Computed values

* InBSb₂ (R3m): PET-OMAD-S (machine-learned potential) bulk modulus 56 GPa